ordered In0.5Al0.5N [Pna2_1], (010) slab, 10.0 Å slab by HSE06 => mean nearest-neighbour distance 1.911 angstrom, distance between the top and bottom atomic planes of the slab 8.546 angstrom, minimum distance between any two atoms 1.778 angstrom
CoNi2Se4 [C2/m], (001) slab, 15.9 Å slab by r2SCAN => mean nearest-neighbour distance 2.342 angstrom, distance between the top and bottom atomic planes of the slab 15.35 angstrom, minimum distance between any two atoms 2.248 angstrom